## Ni2MnFe [P4/mmm], (110) surface, 5.6 Å film
LDA results
electron work function: 4.49 eV

## ZrSnTe4, neutral V_Te center (next to 1 Sn and 2 Zr) in a sheet, 36-atom cell
PBE results
remark: doubtful
electron work function: 5.15 eV

## Ti3Pd5 [P4/mmm], (110) surface, 11.7 Å film
r2SCAN results
electron work function: 4.33 eV

## GaAlN2, (110) film, about 10 Å thick ({100} on the underlying cubic axes), with In for the outermost Al
PBE results
electron work function: 3.14 eV

## Mo2AsP(010) surface [#26], 6.4 Å film
LDA results
electron work function: 3.78 eV

## MnO, film, in (110) orientation,, about 9 Å thick, with Fe for the outermost Mn
PBE results
electron work function: 3.76 eV

## MoAs2(100) surface [#12], 11.8 Å film
LDA results
electron work function: 4.76 eV

## CoNiSi4(100) surface [#12], 12.4 Å film
LDA results
electron work function: 5.05 eV

## MoRu3(0001) surface [#194], 6.4 Å film
PBE results
electron work function: 4.83 eV

## orthorhombic PtSi [Pnma], (100) surface, 8.4 Å film
optB88-vdW results
electron work function: 5.01 eV
measured: PtSi (Pnma): work function 5.4 eV (approximate mid-value of reported values)

## Hf2Ti3N5(001) surface [#71], 7.6 Å film
PBE results
electron work function: 3.00 eV

## Fe2AlB2 MAB phase(100) surface, 5.8 Å film
LDA results
electron work function: 4.83 eV

## Hf2PtNiSn2 [R3m], (11-20) surface, 6.6 Å film
PBEsol results
electron work function: 4.46 eV

## MnNiAl2 [P4/mmm], (110) surface, 3.9 Å film
LDA results
electron work function: 4.71 eV

## MnFe2Ni3(110) surface [#47], 4.0 Å film
r2SCAN results
electron work function: 4.71 eV

## HfZrSe4(11-20) surface [#166], 7.4 Å film
r2SCAN results
electron work function: 4.89 eV

## CdO, film, in (10-10) orientation,, about 12 Å thick, with Cu for the outermost Cd
vdW-DF-C09 results
electron work function: 5.66 eV

## MnP-type NiGe(010) surface, 5.1 Å film
PBE results
electron work function: 4.44 eV

## MoReS2Se2 [#8], 2D sheet, 2 layers
rev-vdW-DF2 results
remark: doubtful
electron work function: 4.21 eV

## TiGaSb [Fdd2], (100) surface, 3.9 Å film
PBEsol results
electron work function: 4.50 eV

## NbV [Cmmm], (010) surface, 13.9 Å film
PBE results
electron work function: 4.46 eV

## L12 LiAu3(111) surface, 6.9 Å film
PBE results
electron work function: 4.64 eV

## Ru2GeSi(100) surface [#31], 8.9 Å film
PBE results
electron work function: 4.51 eV

## PbSiGe2(010) surface [#8], 8.4 Å film
LDA results
electron work function: 4.65 eV